P2V (C2/m) | r2SCAN | mean distance d_avg of the 8 nearest atoms from the V site 2.455 Å